Calculated properties

Formula; Symmetry; Functional; Mean Bader charge (Mg) [e]; Mean Bader charge (Zn) [e]; Mean Bader charge (Te) [e]
MgZnTe₂; Pmn2₁; r2SCAN+rVV10; 1.60; 0.62; -1.11